Calculated properties

1. Sn$_2$In$_2$RbBr$_7$ in Imm2, #44: r²SCAN+rVV10 splitting of the top two valence bands 0.20 eV
2. C$_6$H$_{20}$N$_2$O$_9$Pt in P$\bar{1}$, #2: r²SCAN+rVV10 splitting of the top two valence bands 0.05 eV
3. CaP$_7$ in P2$_1$/c, #14: DFT (r2SCAN) splitting of the top two valence bands 0.00 eV
4. ZnThPN in R$\bar{3}$m, #166: DFT (r2SCAN) splitting of the top two valence bands 0.00 eV
5. AlIn$_2$LaSe$_6$ in C2/c, #15: r²SCAN+rVV10 splitting of the top two valence bands 0.10 eV
6. Sn$_2$SeCl$_2$ in R$\bar{3}$m, #166: r²SCAN+rVV10 splitting of the top two valence bands 1.46 eV
7. K$_5$OI$_2$Br in Immm, #71: r²SCAN+rVV10 splitting of the top two valence bands 0.34 eV
8. C$_{17}$H$_{13}$Cl$_2$NO$_4$ in P$\bar{1}$, #2: r²SCAN+rVV10 splitting of the top two valence bands 0.01 eV
9. PmNaS$_2$ in R$\bar{3}$m, #166: DFT (r2SCAN) splitting of the top two valence bands 0.00 eV
10. K2PdBr6 in Fm-3m: r²SCAN+rVV10 splitting of the top two valence bands 0.00 eV
11. CsKSiTeS2 in C2/m: r²SCAN+rVV10 splitting of the top two valence bands 0.22 eV
12. Tm$_2$NdNa$_3$Se$_6$ in C2/m, #12: r²SCAN+rVV10 splitting of the top two valence bands 0.00 eV